Computed values

crystal  case  method  remark  net areal density of Ru atoms added per cycle at 400 °C [atoms/nm²]
thermal ALD of Ru on Ru(10-11) from Ru(acac)2(CO)2, then O3, then H2  doses: 10 Pa for 2 s then 100 Pa for 10 s then 100 Pa for 10 s, with 5 s purges, acac: acetylacetonate  a mean-field microkinetic model on RPBE//rev-vdW-DF2 (worse than guessing on published processes)  this model missed its lab check; the precursor already loosens a ligand as it lands; the model has no sink for the precursor's carbon, so any that stays limits growth; saturation is unsure, as dense layers rebuild the surface; etching; that may be false, as this functional puts deposition too far uphill; etching may be this functional's error  -0.45